First-principles data

| Compound | Space group | Method | Remark | Highest-frequency Γ mode without LO–TO splitting [1/cm] |
|---|---|---|---|---|
| tetragonal TiCu<sub>2</sub>Al | P4/mmm | EAM (force field) | without LO-TO splitting | 300 |